DFT results

[HSEsol] AsIn2P [P-6m2]: near-Fermi-level density of states (DOS, window half-width ≈ 0.2 eV) = 0.275 states/eV per atom, average electron speed at the Fermi level = 8.663 10⁵ m/s
[LDA] RuCu, (11-20) film, about 8 Å thick: near-Fermi-level density of states (DOS, window half-width ≈ 0.2 eV) = 1.323 states/eV per atom
[HISS] LaPt, (110)-oriented film, around 13 angstroms thick, outermost lanthanum swapped out for scandium: near-Fermi-level density of states (DOS, window half-width ≈ 0.2 eV) = 0.456 states/eV per atom
[r²SCAN] CaNiSi3 [I4mm], (100) facet, thickness t = 4.0 Å (remark: doubtful): near-Fermi-level density of states (DOS, window half-width ≈ 0.2 eV) = 0.536 states/eV per atom
[r²SCAN] mu-Ni6Ta7, (10-11) facet, thickness t = 4.2 Å: near-Fermi-level density of states (DOS, window half-width ≈ 0.2 eV) = 0.988 states/eV per atom
[r2SCAN+SOC] Ba4InMg [P4/mmm], (110) facet, thickness t = 9.0 Å (remark: doubtful): near-Fermi-level density of states (DOS, window half-width ≈ 0.2 eV) = 1.101 states/eV per atom
[HSE] Ti3W [Cmcm], (001) facet, thickness t = 6.6 Å: near-Fermi-level density of states (DOS, window half-width ≈ 0.2 eV) = 1.065 states/eV per atom
[vdW-DF] Mo8NbW3 [Cmmm], (010) facet, thickness t = 9.4 Å: near-Fermi-level density of states (DOS, window half-width ≈ 0.2 eV) = 0.755 states/eV per atom
[LDA] Au6Hf2Ru [C2/m], (001) facet, thickness t = 18.5 Å: near-Fermi-level density of states (DOS, window half-width ≈ 0.2 eV) = 0.357 states/eV per atom
[GGA-PBEsol] Cu5Sb [C2/m]: near-Fermi-level density of states (DOS, window half-width ≈ 0.2 eV) = 0.266 states/eV per atom, G_Hill = 38.46 GPa, VRH-averaged elastic modulus E = 105.2 GPa, isotropic Poisson ratio (VRH) = 0.367, polycrystalline longitudinal sound velocity = 4.453 km/s, transverse wave speed cT in a polycrystalline solid = 2.041 km/s
[r²SCAN] CHf3N2Nb [Imm2], (010) facet, thickness t = 6.8 Å: near-Fermi-level density of states (DOS, window half-width ≈ 0.2 eV) = 0.373 states/eV per atom
[r2SCAN+rVV10] CoMoRh2 [I4/mmm]: near-Fermi-level density of states (DOS, window half-width ≈ 0.2 eV) = 0.563 states/eV per atom, average electron speed at the Fermi level = 4.701 10⁵ m/s, spin polarisation near the Fermi level = -10.61 %, maximum local spin moment = 1.866 Bohr magnetons